Computed values

wurtzite AlN [No. 186], Si–N defect pair (Si_Al–Nᵢ), q = 0, point group Cs by HSE06 at r2SCAN's lattice => bond length N-N (at the defect) 1.458 Å, bond length Si-N (the shortest at the defect) 1.651 Å